Calculated properties

Task: estimate the r²SCAN result for TaAl (P2₁/m).
Answer: absorptive part of the interband relative permittivity at 3 eV 20 and absorptive part of the interband relative permittivity at 5 eV 11

Task: estimate the r²SCAN result for Sr₂Ca₂Mg₃ (Cmmm).
Answer: volume-specific absorption cross-section σ_abs/V of a small sphere in H₂O (400–700 nm) 41 μm²/μm³ and volume-specific absorption cross-section σ_abs/V of a small sphere in H₂O (700–1350 nm) 7.7 μm²/μm³

Q: What does r²SCAN give for SmCuAl (P-62m)?
A: The perceptual lightness L* is 79, the redness (a*) is -1, the b* value is 2 and the chroma (C*ab) is 2.

Task: estimate the r²SCAN result for Zn2SnTa2O8 (C2/c).
Answer: formation energy per atom -2.33 eV per atom